ZnVSiO4 (Cmcm) was studied in r²SCAN+U, where its calculated smallest direct gap equals 1.14 eV.
Within r²SCAN+U, with Eu²⁺ and U = 5 eV, EuAlH$_5$ (P2$_1$) is found to have a position of the lowest unoccupied 4f level (r2SCAN+U) of 10.9 eV and a r2SCAN+U energy of the highest occupied 4f state of 0.7 eV.
In2Sn7 (R-3m) (compare: mixture) was studied in LDA, where its LDA equilibrium volume equals 25.79 Å3/atom and its LDA formation energy equals -0.001 eV/atom.
Within r²SCAN, barium diuranate (I4$_1$/amd) is found to have an elastic shear modulus of 41 GPa and an elastic modulus (E) of 106 GPa.